[ωB97X-D3(BJ)] gaseous MoF3(NH2), name: amidotrifluoromolybdenum: largest angle subtended at Mo by F and N = 116 deg
[ωB97X-D3(BJ)] gaseous MoF5(NHMe), name: pentafluoro(methylamido)molybdenum: largest angle subtended at Mo by F and N = 168 deg